Simulation summary

Formula & Case & Method & Remark & Height-matched single-line IR intensity gained per simulation cell [km/mol] \\
\hline
α-cristobalite SiO2(101) with 4.9 single silanols per nm² & gain peak (mostly the O-H stretch of weakly hydrogen-bonded OH bonded to Si; the higher in wavenumber of 2 such) in the infrared difference spectrum (after less before, reacting groups only, field normal to the surface, 20 cm-1 line width) of the step O-H* + HfCp2Me2 → O-Hf(C5H5)2Me* + CH4, 1.6 nm² cell & r2SCAN+rVV10 & not checked against measurements; the product may have lower forms & 53 \\
amorphous InGaZnO₄ with 6.9 OH/nm² & gain peak (mostly the O-H stretch of weakly hydrogen-bonded OH bonded to Ga and In) in the infrared difference spectrum (after less before, reacting groups only, field normal to the surface, 20 cm-1 line width) of the step O-H* + SiH3(NiPr2) → O-SiH3* + HNiPr2, 1.2 nm² surface cell & r2SCAN+rVV10 & not checked against measurements; one small patch, and a learned potential made the glass; the product may have lower forms & 44 \\
H/Si(111) (H-capped everywhere but the reacting site) & gain peak (mostly the Si-H stretch of SiH bonded to three Si) in the infrared difference spectrum (after less before, reacting groups only, field normal to the surface, 20 cm-1 line width) of the step B2H6(g) → BH3* + BH3(g) (at two neighbouring top atoms (bare Si and bare Si)), 1.2 nm² surface cell & r2SCAN+rVV10 & not checked against measurements; the product may have lower forms & 9.1 \\
amorphous HfO₂ with 6.7 OH/nm² & gain peak (mostly the O-H stretch of OH bonded to two Hf) in the infrared difference spectrum (after less before, reacting groups only, field normal to the surface, 20 cm-1 line width) of the step O-H* + MoO2Cl2 → O-MoO2Cl* + HCl, 1.2 nm² surface cell & r2SCAN+rVV10 & not checked against measurements; one small patch, and a learned potential made the glass; the product may have lower forms & 5.0 \\